First-principles data

* trigonal Al$_{2}$O$_{6}$W (P$\bar{3}$1m), (0001) biaxial strain, ε = -2.4%: PET-OMat-S (machine-learned potential) average volume per atom 9.4 Å³/atom
* tetragonal InOY$_{2}$Zr (P4/mmm): mBEEF average volume per atom 20.7 Å³/atom